Calculated properties

[HSE06] cubic perovskite strontium titanium oxide, vanadium dopant on a Sr site (remark: this method missed its lab check): highest stable charge state = 3 e, lower limit of the stable charge states = 0.00 e
[rev-vdW-DF2] splitting of Ni(CO)₂* into Ni(CO)* and CO* on the Ni₂Al₃(101̄1) surface with aluminum as the outermost layer (remark: this method missed its lab check): ETS − EIS, with the adsorbed reactant as initial state = 0.85 eV
[r2SCAN molecular dynamics] GaN(0001) with θ(F) = 3/4 ML, 1 ML being one per top Ga, recoil ejection of N from the surface, PKA: N with 4 N–Ga bonds to the surface, depth from topmost atom: 2.34 Å, E_PKA = 11.44 eV, direction: outward normal, cell: 1.05 nm², temperature: 0 K, one trajectory: potential energy gain after 56.39 fs = 8.77 eV, potential energy gain after 71.01 fs = 9.11 eV
[r²SCAN] an extra Ag atom in amorphous silicon oxycarbide with 9% C and no H, charge -1, Fermi level at mid-gap, mean over cells' lowest sites (remark: not checked against measurements; the glass is a bond-switching model): insertion energy relative to bulk Ag = 2.76 eV, solution energy referenced to the isolated Ag atom = -0.11 eV
[r2SCAN+rVV10] adsorbate-free Ir(111), gain peak (mostly the umbrella of CH3 bonded to N) in the infrared difference spectrum (after less before, reacting groups only, field normal to the surface, 20 cm-1 line width) of the step Hf(NMe2)4 → Hf(NMe2)3* + NMe2*, cell covering 1.0 square nanometres (remark: not checked against measurements; the product may have lower forms): IR intensity gain per cell, expressed as a single line of equal peak height = 2.2 km/mol
[a collision-limit estimate on PBE0-D3(BJ)] gas-phase reaction YCp2Br → YCp2 + Br (remark: not checked against measurements): upper-bound log10 k(p→∞) at 200 °C, with k in s⁻¹ = -35.4, upper-bound log10 k(p→∞) at 300 °C, with k in s⁻¹ = -26.3, upper-bound log10 k(p→∞) at 400 °C, with k in s⁻¹ = -19.9
[DD-RSH-CAM] zinc-blende GeSi in F-43m, Li on Ge's site: minimum Li–Ge interatomic distance in charge state 0 = 2.51 Å, lithium displacement from the lattice site in the 0 charge state = 2.25 Å
[PBEsol] 1L AgBiP₂Se₆ (CuInP₂S₆ prototype), relaxed from polar initial geometry, dipole pointing upward (remark: not checked against measurements): in-plane lattice constant = 6.591 Å, thickness t between the top and bottom planes of atoms = 3.52 Å, out-of-plane dipole moment per unit area P_2D (positive upward) = 1.71 pC/m, step in the planar-averaged electrostatic potential, upper vacuum minus lower = 0.193 V